Calculated properties

PBEsol gives Bi2O2Se (bismuth oxyselenide) (I4/mmm) (at 2.5 GPa) a ΔV/V of -2.676 %.

r2SCAN predicts that CdHg3ZnS5 (R3m) (at 0.5 GPa) has a ΔV/V of -0.798 %.

r2SCAN predicts that HfZrO4 (I-4m2) (at 2.5 GPa) has a ΔV/V of -1.267 %.

HSE06 predicts that MgHgS2 (R-3m) (at 2 GPa) has a ΔV/V of -4.360 %.

r²SCAN+rVV10 predicts that GeBi2Se4 (R-3m) (at 0.5 GPa) has a ΔV/V of -1.280 %.

PBEsol predicts that BeZnS2 (P-4m2) (at 6 GPa) has a ΔV/V of -5.849 %.

r2SCAN gives V3Mo2 (R-3m) (at 6 GPa) a ΔV/V of -2.517 %.

r2SCAN gives WMoSn (I4/mmm) (at 3 GPa) a ΔV/V of -1.639 %.

r2SCAN gives Ga7Sb5As2 (R3m) (at 2 GPa) a ΔV/V of -3.204 %.

r2SCAN predicts that Ba2SH2 (P-3m1) (at 4.5 GPa) has a ΔV/V of -9.843 %.

r2SCAN predicts that LaAuO2 (R-3m) (at 4 GPa) has a ΔV/V of -3.487 %.

PBEsol predicts that Nb2Ni3Co (R-3m) (at 7.5 GPa) has a ΔV/V of -2.874 %.

r2SCAN gives D022 Pd3In (at 2.5 GPa) a ΔV/V of -1.481 %.

r2SCAN gives LaCoAl5 (P4/mmm) (at 1.5 GPa) a ΔV/V of -1.628 %.

r2SCAN predicts that LaOBr (lanthanum oxybromide) (P4/nmm) (at 0.5 GPa) has a ΔV/V of -1.522 %.

HSE06+D3 predicts that PNO2F6 (Cmmm) (at 0.5 GPa) has a ΔV/V of -2.621 %.